DFT results

aqueous cleavage of the Al-O bond of [Al(OH)3-OSi(OH)3]⁻ (a cluster model of a silicate of Al) by water, pure-water hydrolysis, 3 explicit water molecules added; ωB97M-V/C-PCM//B3LYP-D4 (remark: this method missed its lab check; includes the metal's uptake of water; the metal may hold too few waters; forms with a further bridge, which can be much lower, were left out); Gibbs free energy of association of the separated reactants into the reactant complex at 25 °C -6.9 kJ/mol; Gibbs energy of the transition state relative to the separated reactants (Al-O breaks and 2 H transfers, 25 °C) 63.1 kJ/mol; ΔG(separated reactants → product complex) at 25 °C 12.2 kJ/mol
Si(110) surface with each topmost Si atom bonded to one F atom, etch step (*Si)SiF3 + HF(g) → *SiH + SiF4(g) (HF breaking the last Si-Si back bond; once the site has reacted with 2 F2), simulation box with 1.25 nm² in-plane area; r2SCAN+rVV10 (remark: this method missed its lab check on barriers; a higher saddle may lie on the way; a lower path may exist; may include the relief of strain in an etched pit); Ea,rev (from adsorbed products) 4.20 eV
PtF5 on the silicon-terminated PtSi(011) surface, Miller index referred to axes b < a < c; detailed balance with unit sticking on r2SCAN+rVV10//rev-vdW-DF2 (remark: the same calculation in rev-vdW-DF2 missed its lab check on binding energies; some starts fell apart, so it may be short-lived); lg(k_des/s⁻¹) at T = 200 °C -57.3; lg(k_des/s⁻¹) at T = 300 °C -44.4; lg(k_des/s⁻¹) at T = 400 °C -35.3
amorphous Si3N4 with 4.3 NH2 and 4.3 NH per nm², carrying the product of N-H* + Ru(C6H6)(chd) → N-Ru(C6H6)(chd·H)*, reaction Ru(C6H6)(chd·H)* + H2 → Ru(chd·H)(H2)* + C6H6 (with the co-reactant's H-H bond parted), 1.16 nm² of surface per supercell; ωB97M-V//r2SCAN+rVV10 (remark: not checked against measurements; its edge-sharing tetrahedra may be unusually reactive; one patch of a glass that a learned potential made; the precursor's own reaction is doubtful; the slab has a lower form); ΔEr for forming the adsorbed products from the non-interacting reactants -0.48 eV; energy of the separated products relative to the separated reactants 0.57 eV; desorption energy E_des of the gas-phase product 1.05 eV
bare MgO(100), etch step CH3Cl(g) → CH3 (on 1 O) + Cl (on 1 Mg) (CH3Cl breaking its C-Cl bond), 1.41 nm² cell; rev-vdW-DF2//r2SCAN+rVV10 (remark: not checked against measurements); initial-state adsorption energy Ead (negative for binding) -0.32 eV; energy change on forming the product from the separated reactants -0.21 eV
α-quartz silicon dioxide, O-site C, charge 0, spin 1, about C1 symmetry, nucleus: O with 2 Si at 1.61 Å, 3.3 Å from the atom with the most spin; PBEsol on HSE06 geometries; isotropic hyperfine interaction with the oxygen-17 nucleus -2.83 MHz; b(¹⁷O) in A∥ = a + 2b -0.84 MHz; e²qQ/h for ¹⁷O -5.17 MHz; ∫(ρ↑ − ρ↓) dV over the atom's Voronoi cell 0.014 electrons
dissociative attachment process e + SbOBr2 → Br⁻ + SbOBr in the gas phase; PBE0-D3(BJ)//ωB97X-D3(BJ) (remark: not checked against measurements); 0 K thermochemical limit for the reaction -1.86 eV
polar orthorhombic (Pca21) ZrO2 with Be on 3.12% of the cation sites and compensating vacancies on 1.56% of the O sites, (111) film at -2% biaxial strain, one quasi-random Zr31BeO63 cell, single domain, axis 1 the long one and 3 along the polarization as counted from fluorite; r2SCAN+rVV10; clamped-ion piezoelectric constant e33 0.63 C/m²; ionic contribution to the piezoelectric coefficient e33 -3.07 C/m²; C33 at fixed internal atomic coordinates 437 GPa
substitutional P on Mo sites at the MoSi2(110)/TiN(111) interface (tetragonal MoSi2, Ti-terminated TiN), area per solute 0.71 nm², supercell with 4:9 surface cells, rotation angle 0.1°, in-plane strains in TiN of 0.9% and 0.6%; RPBE (remark: the same calculation in r2SCAN missed its lab check; an idealized interface, with no sites tried inside the TiN; the conductor would break within itself first); Rice-Wang embrittlement energy per solute atom, signed negative for embrittlers and positive for cohesion enhancers, solute ending up on the MoSi2 fracture surface -0.58 eV
gas-phase ligand exchange TiCpCl3 + AlH3 → TiHCpCl2 + AlH2Cl; transition-state theory with Eckart tunneling on PBE0-D3(BJ)//ωB97X-D3(BJ) (remark: not checked against measurements; in ωB97M-V at 300 °C it's limited by collisions, so only an upper bound; overstated, as the saddle lies below the reactants); log10 k at 100 °C (high-pressure limit, k in cm³ molecule⁻¹ s⁻¹) -9.4; log10 k at 200 °C (high-pressure limit, k in cm³ molecule⁻¹ s⁻¹) -9.3; log10 k at 300 °C (high-pressure limit, k in cm³ molecule⁻¹ s⁻¹) -9.3; log10 k at 400 °C (high-pressure limit, k in cm³ molecule⁻¹ s⁻¹) -9.5
gas-phase reaction Zr(NMe2)3(O2CH) → ZrH(NMe2)3 + CO2; r2SCAN-D4//PBE0-D3(BJ) (remark: not checked against measurements); ΔrH(298 K) 179.5 kJ/mol
AlN(0001), with NH2 on three in four of the top Al atoms and NH3 on the rest, Cl atom (bonded to Al; accepting an H bond from N; one of 3 alike) of intact adsorbed AlCl3, coverage 1.00 per nm²; r2SCAN ΔSCF on r2SCAN+rVV10 geometries (remark: not checked against measurements; the slab has an unscreened polarization field); ΔBE(Cl 2p3/2) vs. Cl bonded to Al in AlCl3(g) -5.08 eV; Cl 2p3/2 BE shift, initial-state part (reference: Cl bonded to Al in gas-phase AlCl3) -3.69 eV; electronic relaxation part of the chlorine 2p3/2 XPS shift, referenced to Cl attached to Al in AlCl3 vapour -1.39 eV
pristine (010) facet of Pnma NiSi (smallest lattice constant b), Cl atom (in Cl3Ta; bonded to Ta) of reacted TaCl5 (split into Cl3Ta (on Ni and Si) and 2 × Cl (on Si)), areal coverage of 0.89 per square nanometer; r2SCAN ΔSCF on r2SCAN+rVV10 geometries (remark: not checked against measurements; the thin slab distorts; the surface is metastable, as it has a lower form; other products may be lower); shift in chlorine 2p3/2 binding energy, referred to the vacuum level by adding the adsorbate-free surface's work function, from the average for nonequivalent Ta-bonded Cl atoms in TaCl5 vapor -2.49 eV; initial-state part of the Cl 2p3/2 shift (relative to Cl bonded to Ta in gaseous TaCl5, the mean over its unlike such atoms, after adding the adsorbate-free surface's work function) -0.38 eV; final-state (screening) part of the Cl 2p3/2 shift (relative to Cl bonded to Ta in gaseous TaCl5, the mean over its unlike such atoms, after adding the adsorbate-free surface's work function) -2.11 eV
cubic PtAl [P2_13, #198], off-center O on Al's site; DFT (r2SCAN); relaxation volume V_rel calculated with a supercell of 216 lattice sites 2.9 Å3; nearest defect atom–Al distance 1.79 Å; displacement of the O defect atom from its site center 1.45 Å; net atomic charge of the O defect atom from Bader analysis -1.40 e
step HI* + F* → HF* + I* on the (110) facet of Mo; rev-vdW-DF2 (remark: this method missed its lab check); reaction barrier referenced to the separately adsorbed reactants 0.04 eV
the gas-phase oxidative addition CuCl + N2H4 → Cu(NH2)2Cl; ωB97M-V//ωB97X-D3(BJ) (remark: spin-contaminated); Eckart tunnelling factor κ at 100 °C for the highest TS 1.2; Eckart tunnelling factor κ at 200 °C for the highest TS 1.1; Eckart tunnelling factor κ at 300 °C for the highest TS 1.1; Eckart tunnelling factor κ at 400 °C for the highest TS 1.1